Compound	Symmetry	Case	Theory	Remark	Substitutional energy [eV]
monoclinic yttrium niobate	-	H on the O site (4-fold site), 1 of 16 replaced	SevenNet-0 (machine-learned potential)	-	4.76
tetragonal BaTiPt	P4/nmm, #129	Au on the Pt site, 1 of 8 replaced	r2SCAN	-	1.09
nickel orthosilicate spinel	-	Ag on the Ni site, 1 of 8 replaced	PBEsol	-	2.29
wadsleyite (Mg2SiO4)	Imma	B substituting for Si, 1 in 4	r2SCAN-L	doubtful: it includes the strain energy of another functional's geometry	4.43
tetragonal MnIrPtGa	I-4m2, #119	Co on the Ir site, 1 of 8 replaced	PBEsol	-	0.43
tetragonal CoAgAl$_{2}$	I-4m2, #119	Mn on the Co site, 1 of 9 replaced	PET-OMat-S (machine-learned potential)	-	0.37
tetragonal Ca$_{2}$PdZn$_{4}$Si$_{3}$	P-4m2, #115	Au on the Zn site (site 3 of 3), 1 of 12 replaced	WC	doubtful: it includes the strain energy of another functional's geometry	-0.13
monoclinic ordered Ge$_{0.75}$Si$_{0.25}$	C2, #5	Al on the Si site (next to 3 Ge and 1 Si), 1 of 6 replaced	PET-OMat-S (machine-learned potential)	-	0.05
LaPdGa	P31m	Al substituting for Ga, 1 in 9	PBEsol	-	0.10
tetragonal Mg$_{3}$YPd$_{4}$	P4/mmm, #123	Lu on the Y site, 1 of 4 replaced	MS-B86bl	doubtful: it includes the strain energy of another functional's geometry	-0.19
Zn3SSe2	Cc	Cl substituting for S, 1 in 6	r2SCAN	doubtful	1.93
orthorhombic Ir$_{2}$Si	Pnma, #62	Co on the Ir site (site 1 of 2), 1 of 16 replaced	r2SCAN	-	0.40
TaMo3	P4/nmm	Zr substituting for Ta, 1 in 8	r2SCAN+SOC	-	0.49
Sc3Zn2Ga	P-3m1	Zr substituting for Sc (8-fold site), 1 in 18	PBEsol	-	0.21
A15 V3Pt	Pm-3n	Fe substituting for Pt, 1 in 8	AM05	doubtful: it includes the strain energy of another functional's geometry	0.80
rhombohedral Cd$_{3}$HgZn$_{3}$Te$_{7}$	R3m, #160	vanadium on the Zn site (site 1 of 3), 1 of 9 replaced	HSE06	doubtful: it includes the strain energy of another functional's geometry	-0.01
orthorhombic Ta$_{5}$GaB$_{2}$	Fmmm, #69	C on the B site, 1 of 8 replaced	rMS-RPBEl	doubtful: it includes the strain energy of another functional's geometry	0.85
monoclinic ordered Hg$_{0.5}$Zn$_{0.5}$S$_{0.75}$Se$_{0.25}$	Cm, #8	Bi on the Se site, 1 of 4 replaced	HSE06	doubtful: it includes the strain energy of another functional's geometry	2.83
pyrite-type SiN$_{2}$	-	Sn on the Si site, 1 of 16 replaced	optB86b-vdW	doubtful: it includes the strain energy of another functional's geometry	4.64
tetragonal YScInAl	P4mm, #99	Hg on the In site, 1 of 8 replaced	r2SCAN+SOC	doubtful: it includes the strain energy of another functional's geometry	-0.14
orthorhombic YTa$_{2}$N$_{4}$	Cmcm, #63	As on the N site (next to 3 Ta and 2 Y), 1 of 24 replaced	PBEsol	-	4.86
rhombohedral ordered Cd$_{0.75}$Zn$_{0.25}$S$_{0.75}$Te$_{0.25}$	R3m, #160	Se on the Te site, 1 of 4 replaced	PBEsol	-	-0.63
tetragonal Li$_{2}$CuAsS$_{4}$	I-42m, #121	Ni on the Li site, 1 of 8 replaced	PBEsol	-	1.84
triclinic ordered MoSSe$_{0.75}$Te$_{0.25}$	P1, #1	P on the S site (site 1 of 4), 1 of 8 replaced	MACE-MPA-0+D3(BJ) (machine-learned potential)	-	1.38
orthorhombic ordered Cd$_{0.25}$Hg$_{0.75}$S	Pmn2$_{1}$, #31	Zn on the Cd site, 1 of 4 replaced	PET-OMat-S (machine-learned potential)	-	-0.24
β-Ga2Se3	Cc	Ir substituting for Ga (site 1 of 2), 1 in 12	mBEEF	doubtful: it includes the strain energy of another functional's geometry	3.42
γ-InSe	R3m	Ni substituting for In (site 2 of 2), 1 in 14	GAM	doubtful: it includes the strain energy of another functional's geometry	1.78
tetragonal MgSc$_{3}$Ru$_{2}$	P4/mmm, #123	Pt on the Ru site, 1 of 8 replaced	PBEsol	-	-1.46
rhombohedral PdAu$_{2}$Sn$_{3}$	R-3c, #167	Ni on the Pd site, 1 of 4 replaced	WC	doubtful: it includes the strain energy of another functional's geometry	1.01
SnPt4S10	P-1	Rh substituting for Pt (site 2 of 2), 1 in 8	N12	doubtful: it includes the strain energy of another functional's geometry	0.52
YCu2BiO2Se2	P4mm	Zr substituting for Y, 1 in 4	MS0	doubtful: it includes the strain energy of another functional's geometry	2.19
full-Heusler MnFe$_{2}$Si	-	Ru on the Fe site, 1 of 16 replaced	PBEsol	-	0.10